Calculated properties

r2SCAN meta-GGA run on (100) PdAgO₂ surface [C2/m], 5.7 Å slab finished: electron affinity (EA) = 3.92 eV
TM run on Pd₅AuIn₃ [P6₃/mcm] finished: DOS near EF (about ±0.4 eV) = 0.367 states/eV per atom
r2SCAN meta-GGA run on ZrPd₁₄Bi [P4/mmm], neutral missing palladium atom (VPd) (site 3 of 5), 32-site supercell finished: mean radial shift ⟨Δr⟩ of the defect's first neighbours (negative if inward) = -0.025 angstrom, displacement d_max of the most displaced host atom = 0.037 angstrom
r²SCAN+SOC run on Nb3Au [Pm-3n], In substituting for Au, 1 in 8 finished: DOS near EF (about ±0.4 eV) = 1.110 states/eV per atom